Simulation summary

Task: estimate the r2SCAN result for Mg2ZrTiO6 [P21/c] (remark: doubtful: the cell and its end members may not have kept one structure).
Answer: energy of mixing from MgTiO3 and MgZrO3 in the Pnma structure 13.81 meV/atom